Cd3ZnS4 [P-43m] by SG4 -> V/N 23.3 A^3/atom
Ag2ZrCl6 [R-3] by vdW-DF3-opt1 -> formation enthalpy -1.37 eV/atom